DFT results

| Crystal | Space group | System | Method | Minimum optical phonon frequency ω_min at the Γ point (imaginary modes negative) [cm-1] |
|---|---|---|---|---|
| VAlGe | No. 129 | - | SevenNet-l3i5 (machine-learned potential) | 97.84 |
| CABB | No. 225 | 2 GPa | DFT-PBEsol | -25.64 |